cubic MgWPt6 (Fm-3m, No. 225) by r²SCAN → volume 15.2 Å³ per atom
Cs2CoVF6 (Pmma) by r²SCAN → density 4.50 g/cm³, energy above competing phases 126 meV/atom, cohesive energy 4.41 eV/atom
orthorhombic RbAgO2 (Cmcm, No. 63) by r2SCAN+rVV10 → density 4.62 g/cm³, energy above competing phases 9 meV/atom, cohesive energy 3.20 eV/atom
rhombohedral Pb3Bi2Sn3S9 (R3m, No. 160) by r2SCAN+rVV10 → calculated excess of a free layer's least direct gap over its band gap 0.01 eV, depth of a free layer's highest filled level below the vacuum's 5.58 eV, step in the vacuum level across a free layer 0.01 eV, calculated excess of a free layer's band gap over the crystal's 0.04 eV, net moment of a free layer 0 μB per nm²
monoclinic CdZnCl4 (Pc, No. 7) by r2SCAN+rVV10 → density 3.53 g/cm³, cohesive energy 2.78 eV/atom
orthorhombic WMnB (Pnma, No. 62) by r²SCAN → formation energy -0.35 eV per atom
monoclinic GaVWO7 (Pm, No. 6) by GGA-PBE → volume 31.1 Å³ per atom
tetragonal YVO4 (I4_1/amd, No. 141) by G0W0 from r2SCAN, before the exciton → calculated band gap by G0W0, before the exciton 5.16 eV